ordered MoS1.5Te0.5 (Pm) was studied in rVV10 (remark: without LO-TO splitting), where its highest Γ-point phonon frequency equals 412 cm⁻¹. Within DFT (PBEsol), YInF4 (C2/c) (fixed ScInF4 cell) (remark: without LO-TO splitting) is found to have a highest Γ-point phonon frequency of 532 cm⁻¹. Within DFT (PBEsol), In2AlN3 (P3m1) (under 10 GPa) (remark: without LO-TO splitting) is found to have a highest Γ-point phonon frequency of 790 cm⁻¹. Within MACE-MPA-0 (machine-learned potential), ordered Ga0.25Sc0.25In0.5N (Cm) ((100) plane strained biaxially by +2%) (remark: without LO-TO splitting) is found to have a highest Γ-point phonon frequency of 533 cm⁻¹. Within PET-OMat-S+D3(BJ) (machine-learned potential), ordered Hg0.2Zn0.8S0.6Te0.4 (Imm2) (remark: without LO-TO splitting) is found to have a highest Γ-point phonon frequency of 292 cm⁻¹. Within PBE0+SOC, Ba2AgAuO4 (C2/m) (+2.25% [100]/[001] shear strain) (remark: without LO-TO splitting) is found to have a highest Γ-point phonon frequency of 580 cm⁻¹. K3AlP2 (Ibam) (+0.8% biaxial strain in the (001) plane) was studied in DFT (PBEsol) (remark: without LO-TO splitting), where its highest Γ-point phonon frequency equals 370 cm⁻¹. Sr2Mn2OTe2F2 (I4/mmm) was studied in hybrid DFT (HSE06) (remark: without LO-TO splitting), where its highest Γ-point phonon frequency equals 361 cm⁻¹. Within DFT (r2SCAN), In3Ga3P4Sb2 (P3m1) (fixed In3Ga3As4Sb2 cell) (remark: without LO-TO splitting) is found to have a highest Γ-point phonon frequency of 336 cm⁻¹. Within DFT (PBEsol), SrMgCu2 (R3m) (remark: without LO-TO splitting) is found to have a highest Γ-point phonon frequency of 232 cm⁻¹. CdSiO3 (R-3) was studied in DFT-LDA (remark: without LO-TO splitting), where its highest Γ-point phonon frequency equals 788 cm⁻¹. MoRh2Zn (P4/mmm) was studied in DFT (r2SCAN) (remark: without LO-TO splitting), where its highest Γ-point phonon frequency equals 244 cm⁻¹. ordered AlSe0.25S0.75 (Cm) (fixed Ga4SeS3 cell) was studied in rVV10 (remark: without LO-TO splitting), where its highest Γ-point phonon frequency equals 465 cm⁻¹. CV2 (P-3m1) (+1.8% [0001]/[1-100] shear strain) was studied in GFN1-xTB (tight binding) (remark: without LO-TO splitting), where its highest Γ-point phonon frequency equals 426 cm⁻¹. Within DFT (r2SCAN), NaInSnF6 (P312) (remark: without LO-TO splitting) is found to have a highest Γ-point phonon frequency of 544 cm⁻¹. Ba2Rh2Zn (R-3m) ((0001) biaxial strain, ε_∥ = -2.4%, ε_⊥ = 0) was studied in DFT (r2SCAN) (remark: without LO-TO splitting), where its highest Γ-point phonon frequency equals 240 cm⁻¹. Within DFT (PBEsol), Ba2PtCu (Amm2) (remark: without LO-TO splitting) is found to have a highest Γ-point phonon frequency of 149 cm⁻¹. Within rev-vdW-DF2, clausthalite (PbSe) ((110) plane strained biaxially by +1%) (remark: without LO-TO splitting) is found to have a highest Γ-point phonon frequency of 49 cm⁻¹. Measurements on unstrained PbSe (Fm-3m) find a zone-centre TO phonon of 5.4 meV, or 43.6 cm⁻¹ (far-infrared reflection). Within PET-OMat-S (machine-learned potential), AlBP2 (R3m) (-1% [0001] uniaxial strain) (remark: without LO-TO splitting) is found to have a highest Γ-point phonon frequency of 717 cm⁻¹. BaSiP2O8 (C2/m) (under 3 GPa) was studied in r2SCAN+D4 (remark: without LO-TO splitting), where its highest Γ-point phonon frequency equals 1228 cm⁻¹. Within DFT (r2SCAN), LaAl2Si2 (P-3m1) (remark: without LO-TO splitting) is found to have a highest Γ-point phonon frequency of 369 cm⁻¹. ordered Si0.5Ge0.25Sn0.25 (Cm) was studied in PET-OMAD-S (machine-learned potential) (remark: without LO-TO splitting), where its highest Γ-point phonon frequency equals 425 cm⁻¹. Within DFT (PBEsol), Lu2O2Te (P-3m1) ((10-10) plane strained biaxially by +0.5%) (remark: without LO-TO splitting) is found to have a highest Γ-point phonon frequency of 462 cm⁻¹. MgIn2SnAs4 (I-42m) (under 0.5 GPa) was studied in DFT (r2SCAN) (remark: without LO-TO splitting), where its highest Γ-point phonon frequency equals 295 cm⁻¹. Within DFT (r2SCAN), Mg3VO4 (P2/c) ((100) plane strained biaxially by -1.2%) (remark: without LO-TO splitting) is found to have a highest Γ-point phonon frequency of 608 cm⁻¹. Within DFT (r2SCAN), CaAl2Si2O8 (P-3) (remark: without LO-TO splitting) is found to have a highest Γ-point phonon frequency of 1181 cm⁻¹. ordered Mg0.75Cd0.25S0.25Se0.25Te0.5 (Cm) (under 4 GPa) was studied in DFT (PBEsol) (remark: without LO-TO splitting), where its highest Γ-point phonon frequency equals 359 cm⁻¹. CrS (P63/mmc) was studied in MACE-MPA-0 (machine-learned potential) (remark: not the ground state; without LO-TO splitting), where its highest Γ-point phonon frequency equals 226 cm⁻¹. CsVCl6 (C2/m) was studied in DFT (r2SCAN) (remark: without LO-TO splitting), where its highest Γ-point phonon frequency equals 347 cm⁻¹. Within HISS+SOC, LiRuPdIn (F-43m) (remark: without LO-TO splitting) is found to have a highest Γ-point phonon frequency of 385 cm⁻¹. Ge3CO8 (P1) (fixed Si3CO8 cell) was studied in DFT (PBEsol) (remark: without LO-TO splitting), where its highest Γ-point phonon frequency equals 1086 cm⁻¹. Ca4Pt2FeNiN2 (I4/mmm) (-1.6% biaxial strain in the (001) plane) was studied in DFT (PBEsol) (remark: without LO-TO splitting), where its highest Γ-point phonon frequency equals 851 cm⁻¹.